Computed values

Task: estimate the r²SCAN result for L10 AuCu in P4/mmm (+0.5% biaxial strain in the (001) plane).
Answer: lowest optical-branch frequency at the BZ center (negative for an imaginary mode) 137.3 1/cm

Q: What does PBEsol give for a 2D sheet of As2Se3?
A: The lowest optical-branch frequency at the BZ center (negative for an imaginary mode) is 22.52 1/cm.

Q: What does PBE give for InAlSb2 in P-4m2, no. 115 (shear strain of +1.5% between the [001] and [110] directions)?
A: The lowest optical-branch frequency at the BZ center (negative for an imaginary mode) is 51.03 1/cm.

Q: What does WC give for RuPt in P4/mmm, no. 123 ((001) in-plane biaxial strain of +1.6%, no out-of-plane cell relaxation)?
A: The lowest optical-branch frequency at the BZ center (negative for an imaginary mode) is 152.2 1/cm.

Q: What does MACE-MPA-0 (machine-learned potential) give for TiCuAl2 in P4/mmm, no. 123?
A: The lowest optical-branch frequency at the BZ center (negative for an imaginary mode) is 150.3 1/cm.

Task: estimate the MACE-MPA-0 (machine-learned potential) result for Mn2Ni4MgGa in R-3m, no. 166.
Answer: lowest optical-branch frequency at the BZ center (negative for an imaginary mode) 105.0 1/cm

Task: estimate the r²SCAN result for Na2Be2O3 in P21/c (+2.25% shear strain between [001] and [010]).
Answer: lowest optical-branch frequency at the BZ center (negative for an imaginary mode) 97.88 1/cm

Q: What does LDA give for PtS2 in P-3m1 (-1% biaxial strain in the (0001) plane)?
A: The lowest optical-branch frequency at the BZ center (negative for an imaginary mode) is 301.6 1/cm.

Q: What does PET-OMAD-S+D3(BJ) (machine-learned potential) give for YIn2Al2N5 in Cm, no. 8?
A: The lowest optical-branch frequency at the BZ center (negative for an imaginary mode) is 87.69 1/cm.

Task: estimate the MACE-MPA-0 (machine-learned potential) result for TiNbN2 in P321.
Answer: lowest optical-branch frequency at the BZ center (negative for an imaginary mode) 145.4 1/cm

Q: What does PET-OMat-S (machine-learned potential) give for GaAlPBi in Pmm2?
A: The lowest optical-branch frequency at the BZ center (negative for an imaginary mode) is 63.18 1/cm.

Task: estimate the r²SCAN result for Pb3SnS2Se2 in Pmmm, no. 47.
Answer: lowest optical-branch frequency at the BZ center (negative for an imaginary mode) -97.70 1/cm

Q: What does PBE give for CuAgO in F-43m, no. 216?
A: The lowest optical-branch frequency at the BZ center (negative for an imaginary mode) is -243.4 1/cm.

Q: What does PBE give for AlB2-type TaB2 in P6/mmm, no. 191?
A: The lowest optical-branch frequency at the BZ center (negative for an imaginary mode) is 397.6 1/cm.

Q: What does MACE-MPA-0 (machine-learned potential) give for Mg2SnSiO6 in R3, no. 146?
A: The lowest optical-branch frequency at the BZ center (negative for an imaginary mode) is 190.3 1/cm.

Q: What does rev-vdW-DF2 give for ScHO2 in Cmc21, no. 36 (6 GPa)?
A: The lowest optical-branch frequency at the BZ center (negative for an imaginary mode) is 170.8 1/cm.

Task: estimate the Tersoff (force field) result for SiGe in Pmm2, no. 25 ((001) in-plane biaxial strain of +2.4%, no out-of-plane cell relaxation).
Answer: lowest optical-branch frequency at the BZ center (negative for an imaginary mode) 125.0 1/cm

Task: estimate the PBEsol result for Y3InN4 in I4/mmm, no. 139.
Answer: lowest optical-branch frequency at the BZ center (negative for an imaginary mode) 119.0 1/cm

Task: estimate the PBE result for α-GaN ((11-20) plane strained biaxially by +2.4%).
Answer: lowest optical-branch frequency at the BZ center (negative for an imaginary mode) 136.4 1/cm

Task: estimate the PBE result for Ni2AgSn in F-43m, no. 216.
Answer: lowest optical-branch frequency at the BZ center (negative for an imaginary mode) 123.4 1/cm

Task: estimate the r²SCAN result for GaAl2Sb3 in P3m1.
Answer: lowest optical-branch frequency at the BZ center (negative for an imaginary mode) 46.29 1/cm

Task: estimate the PBEsol result for HfZrO4 in P-4m2, no. 115 ((001) plane strained biaxially by +0.8%).
Answer: lowest optical-branch frequency at the BZ center (negative for an imaginary mode) 78.54 1/cm and mean electronic dielectric constant ε_∞ 5.375

Task: estimate the PBEsol result for cubic LaAlO3 ((001) plane strained biaxially by +2.4%).
Answer: lowest optical-branch frequency at the BZ center (negative for an imaginary mode) 113.6 1/cm

Task: estimate the r2SCAN+rVV10 result for Be3CoO4 in I-42m, no. 121.
Answer: lowest optical-branch frequency at the BZ center (negative for an imaginary mode) 258.1 1/cm